{"formula": "monoclinic HfO₂", "sg": "P2₁/c, no. 14", "case": "complex of an O vacancy and an O vacancy, O sites with 3 Hf ligands, mean bond length 2.08 Å, and 3 Hf ligands, mean bond length 2.08 Å, net spin moment 1 μB when the charge is +3 and 0 μB when it is +2", "xc": "DD-r2SCAN", "remark": "the pair isn't bound at some charges; such barriers missed their lab check, and real ones can be far lower", "Marcus capture barrier (electron capture at charge +3) [eV]": 0.85}
{"formula": "OH-terminated α-cristobalite SiO₂(101) with 4.9 single Si-OH groups per nm²", "case": "band of the rock of CH3 bonded to Si (mixed with the motion of the slab's own bonds; the 3rd highest in wavenumber of 3 such; one mode per cell) at the reacting site before the step O-SiMe3* + AlCl3 → O-AlCl2* + SiMe3Cl (earlier: SiMe3(NMe2) binds at O-H and loses NMe2 as HNMe2), 1.6 nm² per periodic cell", "xc": "r2SCAN+rVV10", "remark": "not checked against measurements; less sure, as it couples to atoms that were held", "infrared intensity (per cell, field normal to the surface) [km/mol]": 0.4}
{"formula": "α-Al₂O₃", "case": "complex of an Y dopant on an Al site and a Mg dopant on an Al site, charge 0, spin 1/2, about C1 symmetry, nucleus: Al with 6 O at 1.85 to 1.96 Å, 1.96 Å from the atom with the most spin", "xc": "PBEsol on HSE06 geometries", "quadrupole coupling eQVzz/h of ²⁷Al [MHz]": 4.04, "net spin on the atom (in its Voronoi cell) [electrons]": 0.001}
{"formula": "amorphous InGaZnO_x (In/Ga/Zn molar ratio 10/1/1)", "case": "In atom (bonded to 6 O at 2.07 to 2.46 Å) (the lower in coupling of 2 such), melt-quench model no. 7, without defects", "xc": "r²SCAN", "remark": "such values missed their lab check, which had only other elements; a learned potential made the glass", "quadrupole coupling C_Q of ¹¹⁵In [MHz]": -291, "field-gradient asymmetry η": 0.45}
{"formula": "wurtzite OZn", "case": "complex of a S dopant on an O site and a N dopant on an O site, charge +2, spin 1/2, about C1 symmetry, nucleus: S with 1 N at 1.67 Å and 3 Zn at 2.33 to 2.38 Å, part of the defect, 1.67 Å from the atom with the most spin", "xc": "r2SCAN on HSE06 geometries", "quadrupole coupling eQVzz/h of ³³S [MHz]": 29.1, "net spin on the atom (in its Voronoi cell) [electrons]": 0.311}
{"formula": "amorphous Si3N4 with 4.3 NH2 and 4.3 NH per nm²", "case": "etch step (*N)3SiF + HCl(g) → (*N)2SiClF + *NH (HCl breaking the Si-N back bond), at the Si that starts bonded to F at 1.61, N at 1.74, N at 1.74 and N at 1.75 Å, whose 1.74 Å bond breaks, 1.16 nm² cell", "xc": "HSE06-D3(BJ)//r2SCAN+rVV10", "remark": "r2SCAN+rVV10 missed its lab check on barriers; a higher saddle may lie on the way; its edge-sharing tetrahedra may be unusually reactive; one patch of a glass that a learned potential made; one site of one small amorphous model; the saddle covers only a later part of the step; the saddle covers only part of the step; the surface is metastable, as it has a lower form", "reverse barrier [eV]": 1.75}
{"formula": "GaP(001)-(2×2), H-covered", "case": "neutral S atom on P's site, 1 H/dimer, cell area 1.18 nm²", "xc": "r2SCAN+rVV10", "remark": "this method missed its lab check", "segregation energy from the ninth atomic layer to the seventh atomic layer (negative if favourable) [eV]": -0.02}
{"formula": "CuAu-I ordered In₀.₅Ga₀.₅As", "case": "complex of an As vacancy and a Be dopant on a Ga site, mostly random alloy modeled as a (001) monolayer superlattice of In and Ga, +2 charge state, Cs point symmetry", "xc": "RPBE at r2SCAN's lattice", "mean distance from Be to 3 As neighbours (for the defect's Be, 64-site cell, one k-point) [Å]": 2.210}
{"formula": "aqueous cleavage of the Si-O bond of Si(OH)3-OC(O)CH3 (a cluster model of deposited SiO2) by water (helped by H3PO4)", "case": "plus 3 explicit H2O, etchant conc. 1 M, proceeding associatively", "xc": "LC-ωPBE-D3(BJ)/SMD//B3LYP-D4", "remark": "this method missed its lab check", "Gibbs energy barrier at 25 °C (largest rise from the reactants or any minimum reached first) [kJ/mol]": 47.6, "log10 of the Eyring rate per bond in s⁻¹ (25 °C, 1 mol/L of etchant)": 4.5}
{"formula": "Si-I", "case": "complex of Cl in an interstitial position and a substitutional As atom, total magnetic moment 0 μB for q = +2 and 1 μB for q = +1", "xc": "HSE06", "remark": "one charge is never the lowest (negative U); the pair isn't bound at some charges; such barriers missed their lab check, and real ones can be far lower", "Marcus capture barrier (electron capture at charge +2) [eV]": 0.12, "Marcus capture barrier (hole capture at charge +1) [eV]": 0.17}
{"formula": "rhombohedral GaInO₄Zn", "sg": "R3m, no. 160", "case": "Rh dopant on an In site, ordered crystal model, 1E20/cm3 uncharged defects, 300 K, relaxation-time approx.", "xc": "PBEsol (partly with r2SCAN force constants) + T-matrix and Boltzmann transport", "remark": "the same calculation in r2SCAN missed its lab check; the real, disordered material conducts heat much less well", "phonon frequency (below which 50% of the heat is carried) [THz]": 1.6, "phonon mean free path (below which 50% of the heat is carried) [nm]": 190}
{"formula": "pristine ruthenium (0001) substrate", "case": "C atom (bonded to H, 2 C and Mo; C-C 1.39 to 1.42 Å, C-Mo 2.40 Å; one of 5 alike) of intact adsorbed Mo(C6H6)2, adsorption density 0.99 nm⁻²", "xc": "PBEsol ΔSCF on r2SCAN+rVV10 geometries", "remark": "its lab check passed, but had no case like this; partly dissociated, with a bond stretched by over 18%; at best metastable, as a reacted form is lower; a charge-transfer final state, so the main line may lie higher", "core-level C 1s binding energy (from the Fermi level, calibrated to one measured line) [eV]": 284.90}